MS2 gives AlB2N2P in I-4m2 (+3% strain along the [001] axis, no transverse cell relaxation) a calculated minimum direct band gap of 1.712 eV.